Crystal & Case & Functional & Remark & Result \\
\hline
a-SiO2 (1.4 free OH nm⁻²) & etch step (*O)3Si(OH) + H2O(g) → (*O)2Si(OH)2 + *OH (H2O breaking the Si-O back bond), at the Si that starts bonded to O at 1.62, O at 1.64, O at 1.64 and O at 1.66 Å, whose 1.66 Å bond breaks, 1.45 nm² cell & HSE06-D3(BJ)//r2SCAN+rVV10 with a ωB97M-V cluster correction & not checked against measurements; one patch of a glass that a learned potential made; one site of one small amorphous model; other bonds change too; the surface is metastable, as it has a lower form & E(product) − E(separated reactants) -1.91 eV \\
W(110) with 3.5 Cl per nm² on its terrace & etch step *WCl4 + *Cl → WCl5(g) (the W is an adatom, and takes Cl from the terrace), 1.13 nm² cell & r2SCAN+rVV10 & not checked against measurements & reaction energy excluding product desorption 0.86 eV; ΔE_rxn with the product adsorbed in its lowest-energy form found 0.81 eV \\
Rh(111): cyclo[CH2CH2CH2CH2CH2CH2]* → cyclo[CH2CH2CH2CH2CH2CH]* + H* & - & optB88-vdW//rev-vdW-DF2 & not checked against measurements & reaction energy with each species adsorbed separately 0.13 eV \\
otherwise H-terminated diamond (111) surface & reaction C2H4(g) → C2H4* (addition to dangling bonds; one C atom bonds to each site) at two neighbouring top atoms (bare C and bare C), 0.88 nm² cell & HSE06-D3(BJ)//r2SCAN+rVV10 & not checked against measurements; a structure isn't fully relaxed; its electronic state is in doubt & energy of the product relative to the separated reactants -4.27 eV \\
SiI3N(CH3)2* → SiI2N(CH3)2* + I* on the Si-terminated tetragonal MoSi2(112) surface & - & r2SCAN+rVV10//rev-vdW-DF2 & not checked against measurements & reaction energy with each species adsorbed separately -1.80 eV \\
clean Ir(111) & reaction NMe2* → NMe* + CH3* (ligand's decomposition on a metal; following HNMe2 → NMe2* + H), 1.02 nm² cell & r2SCAN+rVV10 & not checked against measurements & energy of the products relative to the reactants -0.33 eV; reaction energy into the product at the optimal site identified -0.56 eV \\
reaction Al(iPr-amd)(C2H5)* → Al(iPr-amd)* + C2H5* on Al/Ni-terminated NiAl(110) & iPr-amd: N,N'-diisopropylacetamidinate & rev-vdW-DF2 & this method puts whole depositions too far uphill & reaction energy with each species adsorbed separately 0.38 eV \\
ALD surface step Cu(P(CH3)3)* → Cu* + P(CH3)3* on the Al-terminated θ-CuAl2(001) slab & - & rev-vdW-DF2 & this method puts whole depositions too far uphill; the surface itself rearranges & reaction energy with each species adsorbed separately 0.51 eV \\
Si(110) surface with each topmost Si atom bonded to one H atom & etch step (*Si)(*SiH)SiH2 + H(g) → (*Si)SiH3 + *SiH• (H• breaking the Si-Si chain bond; once the site has reacted with 1 H2), 1.25 nm² cell & HSE06-D3(BJ)//r2SCAN+rVV10 & not checked against measurements & net energy change from non-interacting reactants to product at the preferred site among those tested -0.93 eV \\
OH-terminated α-Al2O3(0001) with a bridging-OH coverage of 15.3 per nm² & reaction O-H* + O-GaEt2* → (O)2GaEt* + C2H6 (later ligand exchange; following O-H* + GaEt3 → O-GaEt2* + C2H6; the grafted Ga is bonded to one O and one OH of the surface), 1.37 nm² cell & ωB97M-V//r2SCAN+rVV10 & not checked against measurements & reaction energy ΔEr to the isolated products -0.18 eV; ΔE_rxn (separated products, best site found) -0.77 eV; surface reaction energy excluding product desorption -0.52 eV; energy of desorption of the gaseous product 0.34 eV \\
N2H4* → NH2NH* + H* on Ru(0001) precovered with 11.8 O/nm² & 1.02 nm² cell & r2SCAN+rVV10//rev-vdW-DF2 & not checked against measurements & reaction energy with each species adsorbed separately -0.06 eV \\
surface reaction cyclo[C(CH3)(SiH3)CHCHCHCH](ads) → MeCp(ads) + SiH3(ads) on PtSi(011) with Si termination (b < a < c setting) & - & RPBE//rev-vdW-DF2 & not checked against measurements & reaction energy with each species adsorbed separately -0.86 eV \\
surface reaction CH2C_ads → CH2_ads + C_ads over Mo(111) & - & RPBE//rev-vdW-DF2 & not checked against measurements & reaction energy with each species adsorbed separately 0.30 eV \\
CH2OH* dissociation into CHOH* + H* on ScSi(010) (Sc/Si termination, c < a < b setting) & - & optB88-vdW//rev-vdW-DF2 & not checked against measurements & reaction energy with each species adsorbed separately 0.70 eV \\
hydroxylated m-ZrO2(-111) with 4.5 bridging OH/nm² & reaction O-H* + Hf(NMe2)4 → O-Hf(NMe2)3* + HNMe2 (Hf(NMe2)4 = tetrakis(dimethylamido)hafnium) at a full inhibitor layer of butanal (bound by butanal + H* → C4H9O*; 3.0 per nm²), 1.33 nm² cell & rev-vdW-DF2//r2SCAN+rVV10 & not checked against measurements & ΔE_rxn (separated reactants → adsorbed products) -0.69 eV \\
amorphous InGaZnO4 surface bearing 6.9 OH groups per nm² & reaction O-H* + O-SiH2Cl* → (O)2SiH2* + HCl (later ligand exchange; following O-H* + SiH2Cl2 → O-SiH2Cl* + HCl; the grafted Si is bonded to one O of the surface), 1.16 nm² cell & RPBE//r2SCAN+rVV10 & not checked against measurements; may be largely strain; one patch of a glass that a learned potential made & reaction energy ΔEr to the isolated products 0.27 eV; surface reaction energy excluding product desorption 0.47 eV; energy of desorption of the gaseous product -0.20 eV \\
reaction Sc(CH3CH(CH2)CH3)Cp2* + H* → ScCp2* + CH3CH(CH3)CH3* on Al/Sc-terminated Al3Sc(111) & - & r2SCAN+rVV10//rev-vdW-DF2 & this method puts whole depositions too far uphill; a pose with a barely broken bond is lower & reaction energy with each species adsorbed separately -0.76 eV \\
the reaction SiI2CH2CHCH2* → SiICH2CHCH2* + I* on Ni/Si-terminated NiSi(010) (axes b < a < c) & - & RPBE//rev-vdW-DF2 & not checked against measurements & reaction energy with each species adsorbed separately -0.22 eV \\
Al2SiO5 with an amorphous structure & reaction Si-O + NH3 → Si-NH2 + H-O of one molecule with one Si-O bond, lowest found in a search over such bonds & r2SCAN on r2SCAN+rVV10 geometries & the same calculation in r2SCAN+rVV10 missed its lab check on reaction energies; a learned potential made the glass; the search is unsure in glasses with a metal & ΔrE relative to the infinitely separated molecule and glass, negative if exoergic -0.25 eV \\
Ta(HBr)(NH)Br2(ads) → Ta(NH)Br2(ads) + HBr(ads) on ε-TaN(10-11) (N termination) & - & rev-vdW-DF2 & this method puts whole depositions too far uphill & reaction energy with each species adsorbed separately -0.60 eV \\
clean Cu(111) & reaction triazole → C2H2N3* + H* (by N-H scission; triazole = 1,2,4-triazole), 0.88 nm² cell & optB88-vdW//r2SCAN+rVV10 & not checked against measurements & ΔE_rxn (separated reactants → adsorbed products) -0.85 eV \\
Al-to-Ti transfer of CH3CH(CH2)CH3 on Al-terminated Al3Ti(110) (Al(CH3CH(CH2)CH3)3F* + TiF3* → Al(CH3CH(CH2)CH3)2F* + Ti(CH3CH(CH2)CH3)F3*) & - & RPBE//rev-vdW-DF2 & this method puts whole depositions too far uphill & reaction energy with each species adsorbed separately -0.51 eV \\
B/P co-doped amorphous silica (3 B and 2 P per 14 Si, Si28B6P4O75 supercell) & reaction B-O + HF → B-F + H-O of one molecule with one B-O bond, at one 1.35 Å bond picked for a low product, with the attacked B bonded to 3 O, and the leaving O to 1 B and 1 Si at an angle of 134° to the bond & PBE0-D3(BJ) on r2SCAN+rVV10 geometries & the same calculation in r2SCAN+rVV10 missed its lab check on reaction energies; the glass is a bond-switching model; the attacked bond doesn't fully break & ΔrE relative to the infinitely separated molecule and glass, negative if exoergic -1.04 eV \\
reaction Mo(N(CH3)2)* → Mo(CH3NCH2)* + H* on Mo/N-terminated β-Mo2N(001) & - & RPBE//rev-vdW-DF2 & this method puts whole depositions too far uphill & reaction energy with each species adsorbed separately 0.14 eV \\
H-covered Si(110) surface, apart from the reacting sites & reaction GeH2(g) → GeH2* (addition to dangling bonds; the Ge atom bridges the two sites) at two bonded surface atoms (bare Ge and bare Ge), 1.25 nm² cell & HSE06-D3(BJ)//r2SCAN+rVV10 & not checked against measurements & energy of the product relative to the separated reactants -2.36 eV \\
reaction Ti(CH3NCH2)* → Ti* + CH3NCH2* on Al-terminated γ-TiAl(110) & - & r2SCAN+rVV10//rev-vdW-DF2 & this method puts whole depositions too far uphill; the energy of spin polarization is rev-vdW-DF2's; the slab's lower magnetic state isn't used & reaction energy with each species adsorbed separately 1.15 eV \\
reaction Co(Me-amd)* → Co* + Me-amd* on Co/Si-terminated CoSi(100) & Me-amd: N,N'-dimethylacetamidinate & optB88-vdW//rev-vdW-DF2 & this method puts whole depositions too far uphill & reaction energy with each species adsorbed separately 0.32 eV \\
clean Si(001)-2×1, strained by +3.0% in its plane & reaction 2 Bi (top layer) → Bi2(g) + a dimer vacancy (desorption of a group V dimer) at the two atoms of one dimer (bare Bi and bare Bi), 2.51 nm² cell & rev-vdW-DF2//r2SCAN+rVV10 & not checked against measurements; its electronic state is in doubt & reaction energy ΔEr to the isolated products 5.47 eV \\
the reaction Co(acac)2* → Co(acac)* + acac* on Co(0001) & acac: acetylacetonate & rev-vdW-DF2 & this method puts whole depositions too far uphill & reaction energy with each species adsorbed separately 0.16 eV \\
non-crystalline Si3N4 with areal densities of 4.3 F and 4.3 NH per square nanometre & reaction N-H* + HfCp(NMe2)3 → N-Hf(C5H5)(NMe2)2* + HNMe2 (HfCp(NMe2)3 = (cyclopentadienyl)tris(dimethylamido)hafnium), 1.16 nm² cell & optB88-vdW//r2SCAN+rVV10 & not checked against measurements; its edge-sharing tetrahedra may be unusually reactive; one patch of a glass that a learned potential made; other bonds change too; the slab has a lower form & ΔE_rxn (separated reactants → adsorbed products) -1.63 eV; energy of the separated products relative to the separated reactants -0.72 eV; energy required to desorb the gaseous product 0.91 eV \\
the reaction SiCl3N(C(CH3)(NCH3))(CH3)* → SiCl2N(C(CH3)(NCH3))(CH3)* + Cl* on Ru/Si-terminated CsCl-type RuSi(110) & - & RPBE//rev-vdW-DF2 & not checked against measurements; an adsorbed state has a lower form, perhaps behind a barrier; a lower, chelated state may have been missed & reaction energy with each species adsorbed separately -0.74 eV \\
a-HfO2 with an OH site density of 6.7 sites/nm² & reaction C4H10O3P* + H2O → BuPO3H2 + OH* at a full inhibitor layer of butylphosphonic acid (bound by BuPO3H2 + OH* → PC4H10O3* + H2O; 3.3 per nm²), 1.19 nm² cell & HSE06-D3(BJ)//r2SCAN+rVV10 & r2SCAN+rVV10 missed its lab check on layers' densities and losses; one patch of a glass that a learned potential made & ΔE_rxn (separated reactants → adsorbed products) 0.04 eV; energy of the separated products relative to the separated reactants 2.34 eV; energy required to desorb the gaseous product 2.30 eV \\